At the r2SCAN+rVV10 level, Y5Si3 (10-10)/α-W (110) shows an ideal work of separation of 4.00 J m-2, a minimum interfacial distance of 2.48 angstrom and a Φ(film) − Φ(substrate) of -0.650 eV. At the r2SCAN+rVV10 level, P-4m2 Si3Ge(110) [diamond structure (100)] on I-42m Ag2ZnSnS4(001) shows an ideal work of separation of 1.73 J m-2, a minimum interfacial distance of 2.16 angstrom and a potential step due to the interface dipole of 0.345 eV. At the r2SCAN+rVV10 level, P4/nmm TaMoN(001) on P4/mmm FePt(001) shows an ideal work of separation of 2.76 J m-2, a minimum interfacial distance of 1.97 angstrom and a Φ(film) − Φ(substrate) of -1.81 eV. According to r2SCAN+rVV10, DyNiSb (110)/SnO2 (110) has an ideal work of separation of 1.84 J m-2, a minimum interfacial distance of 2.13 angstrom and a potential step due to the interface dipole of -1.94 eV. According to r2SCAN+rVV10, F-43m ZnS(110) on Fm-3m Cs2SnCl6(110) has an ideal work of separation of 0.314 J m-2, a minimum interfacial distance of 2.56 angstrom and a potential step due to the interface dipole of 0.968 eV. According to r2SCAN+rVV10, CuScS2 (11-20)/NaLuS2 (0001) has an ideal work of separation of 0.566 J m-2, a minimum interfacial distance of 2.53 angstrom and a potential step due to the interface dipole of 2.28 eV. At the r2SCAN+rVV10 level, P-1 Mg2V2O7(001) on R-3m RbHoS2(11-20) shows an ideal work of separation of 0.828 J m-2, a minimum interfacial distance of 2.20 angstrom and a potential step due to the interface dipole of 0.363 eV. At the r2SCAN+rVV10 level, Im-3m Na(110) on I-42m V3S(101), fit 3 shows an ideal work of separation of 1.18 J m-2, a minimum interfacial distance of 2.78 angstrom and a Φ(film) − Φ(substrate) of -1.31 eV. According to r2SCAN+rVV10, AlGaN2 (010) [wurtzite (10-10)]/CaZn2P2 (10-11) has an ideal work of separation of 1.17 J m-2, a minimum interfacial distance of 1.96 angstrom and a potential step due to the interface dipole of 0.540 eV. At the r2SCAN+rVV10 level, fcc Co (100)/TiAl3 (001) shows an ideal work of separation of 4.27 J m-2 and a minimum interfacial distance of 2.40 angstrom. According to r2SCAN+rVV10, MnTiO3 (0001)/GeSb2Te4 (0001) has an ideal work of separation of 0.659 J m-2, a minimum interfacial distance of 2.81 angstrom and a potential step due to the interface dipole of -0.898 eV. According to r2SCAN+rVV10, Mo(110) on SnO2(110) (rutile structure) (remark: this method failed a lab check: a work of adhesion's change between two substrates) has an ideal work of separation of 2.64 J m-2, a metal–substrate work of adhesion W_a (not exceeding 2σ_metal) of 2.64 J m-2 and a Young's contact angle of 102 deg. At the r2SCAN+rVV10 level, ZnSnP2 (110)/CuInSe2 (110) shows an ideal work of separation of 1.49 J m-2, a minimum interfacial distance of 2.22 angstrom and a potential step due to the interface dipole of 0.0289 eV. According to r2SCAN+rVV10, Ag2BaSnS4 (001)/InSb (110) has an ideal work of separation of 0.298 J m-2, a minimum interfacial distance of 2.88 angstrom and a potential step due to the interface dipole of 0.311 eV. At the r2SCAN+rVV10 level, GaAs (110)/Nd2S3 (101) shows an ideal work of separation of 0.625 J m-2, a minimum interfacial distance of 2.38 angstrom and a potential step due to the interface dipole of 0.662 eV. According to r2SCAN+rVV10, GaSb (111)B/MoSe2 (0001), fit 2 has an ideal work of separation of 0.288 J m-2, a minimum interfacial distance of 2.76 angstrom and a potential step due to the interface dipole of 0.312 eV. According to r2SCAN+rVV10, NbFeSb (110)/TiO2 (110) (P4_2/mnm) has an ideal work of separation of 1.21 J m-2, a minimum interfacial distance of 1.92 angstrom and a potential step due to the interface dipole of -0.984 eV. At the r2SCAN+rVV10 level, R-3m RbYS2(0001) on F-43m GaAs(111)B shows an ideal work of separation of 0.614 J m-2, a minimum interfacial distance of 2.23 angstrom and a potential step due to the interface dipole of -5.05 eV. At the r2SCAN+rVV10 level, SrSn (010)/NiB (010) shows an ideal work of separation of 1.29 J m-2, a minimum interfacial distance of 2.73 angstrom and a Φ(film) − Φ(substrate) of -3.07 eV. According to r2SCAN+rVV10, Ti3AlN (100)/Ti3InN (100) has an ideal work of separation of 4.65 J m-2, a minimum interfacial distance of 2.03 angstrom and a Φ(film) − Φ(substrate) of 0.174 eV. At the r2SCAN+rVV10 level, K3OI (110)/CuAlS2 (110) shows an ideal work of separation of 0.327 J m-2, a minimum interfacial distance of 3.22 angstrom and a potential step due to the interface dipole of -2.27 eV. According to r2SCAN+rVV10, BaZrO3 (100)/InBr (010) has an ideal work of separation of 0.564 J m-2, a minimum interfacial distance of 2.45 angstrom and a potential step due to the interface dipole of -0.483 eV. According to r2SCAN+rVV10, Fm-3m TbAs(100) on Fm-3m SrS(100) (remark: this method failed a lab check: work of separation) has an ideal work of separation of 1.37 J m-2. At the r2SCAN+rVV10 level, ScNbO4 (110)/LiAlGe (110), fit 2 shows an ideal work of separation of 1.03 J m-2, a minimum interfacial distance of 1.84 angstrom and a potential step due to the interface dipole of -0.622 eV. At the r2SCAN+rVV10 level, ScPt (110)/Ag2BaSnSe4 (010) (remark: this method failed a lab check: work of separation) shows an ideal work of separation of 1.55 J m-2. At the r2SCAN+rVV10 level, Li (110)/Fe (110), fit 2 shows an ideal work of separation of 2.23 J m-2, a minimum interfacial distance of 2.53 angstrom and a Φ(film) − Φ(substrate) of -1.79 eV. According to r2SCAN+rVV10, SrO (100)/ZnAl2Te4 (100) has an ideal work of separation of 0.230 J m-2, a minimum interfacial distance of 2.19 angstrom and a potential step due to the interface dipole of -1.33 eV. At the r2SCAN+rVV10 level, WSe2 (0001)/cubic GeTe (111) shows an ideal work of separation of 0.317 J m-2, a minimum interfacial distance of 3.20 angstrom and a potential step due to the interface dipole of -0.137 eV. At the r2SCAN+rVV10 level, rock salt-type HfN (110) covered by In (101) shows an ideal work of separation of 2.19 J m-2, a metal–substrate work of adhesion W_a (not exceeding 2σ_metal) of 1.03 J m-2, a Young's contact angle of 0 deg and a separation between the metal and substrate slabs of 2.38 angstrom. According to r2SCAN+rVV10, Fm-3m Rh(111) on P63mc CdS(10-10) (remark: this method failed a lab check: work of separation) has an ideal work of separation of 1.74 J m-2. According to r2SCAN+rVV10, P42/mnm IrO2(110) on P4/nmm SmSF(001) (remark: this method failed a lab check: work of separation) has an ideal work of separation of 1.24 J m-2. According to r2SCAN+rVV10, Im-3m Mo(111) on P63/mmc Co(0001) has an ideal work of separation of 3.98 J m-2, a minimum interfacial distance of 2.47 angstrom and a Φ(film) − Φ(substrate) of -1.07 eV.